Simulation summary

Within r2SCAN+rVV10, P2 Se6 Zr1 [#146] is found to have a formation energy of -0.59 eV/atom.

Al1 S6 Y3 [#36] was studied in r2SCAN, where its formation energy equals -2.13 eV/atom.

Within r2SCAN, CaZrO3 (calcium zirconium trioxide) [#161] is found to have a formation energy of -3.58 eV/atom. As measured, CaZrO3 (Pnma) has a formation enthalpy of -1765.2 kJ/mol (298 K).

Mn1 O4 Ru1 [#109] was studied in r2SCAN+U, where its formation energy equals -1.56 eV/atom.

Within r2SCAN, P6 Pd20 Y3 [#225] is found to have a formation energy of -0.77 eV/atom.

C1 Cd1 F1 O3 Rb1 [#187] was studied in r2SCAN, where its formation energy equals -1.89 eV/atom.

Within r2SCAN+rVV10, Bi2 O1 Se2 [#72] is found to have a formation energy of -0.68 eV/atom.

Cu1 O1 P1 U1 [#129] was studied in r2SCAN, where its formation energy equals -1.86 eV/atom.

Within r2SCAN+U, Co3 La1 O6 [#12] is found to have a formation energy of -1.88 eV/atom.

Pd3 S4 Y1 [#223] was studied in r2SCAN, where its formation energy equals -1.05 eV/atom.

SiP2O7 (silicon diphosphate) [#176] was studied in r2SCAN, where its formation energy equals -2.50 eV/atom.

Within r2SCAN, Be1 Cd1 Ge2 P4 [#82] is found to have a formation energy of -0.21 eV/atom.

Ba2 Mg2 P3 [#12] was studied in r2SCAN+rVV10, where its formation energy equals -1.15 eV/atom.

Within r2SCAN, cubic inverse perovskite Ca3GeO is found to have a formation energy of -1.74 eV/atom.

Ag3SI [R3] was studied in r2SCAN, where its formation energy equals -0.17 eV/atom.

Within r2SCAN+U+rVV10, jokokuite (MnSO4·5H2O) is found to have a formation energy of -1.31 eV/atom. Measurements on it find a formation enthalpy of -2553 kJ/mol for MnSO4(H2O)5, or -1.26 eV/atom (298 K).

Cd1 Ho2 S4 [#227] was studied in r2SCAN+rVV10, where its formation energy equals -1.96 eV/atom.

Within r2SCAN, hexagonal yttrium sulfofluoride is found to have a formation energy of -3.31 eV/atom.

Within r2SCAN+rVV10, Sb1 Se2 [#12] is found to have a formation energy of -0.24 eV/atom.

r-boron monosulfide [#166] was studied in r2SCAN+rVV10, where its formation energy equals -0.49 eV/atom.

Within r2SCAN, Li1 N2 U1 [#141] is found to have a formation energy of -1.43 eV/atom.

La2 O4 Sr1 [#62] was studied in r2SCAN, where its formation energy equals -3.44 eV/atom.

Within r2SCAN, C2 Ce1 Ni1 [#38] is found to have a formation energy of -0.34 eV/atom.

C1 Nb1 V2 [#63] was studied in r2SCAN, where its formation energy equals -0.42 eV/atom.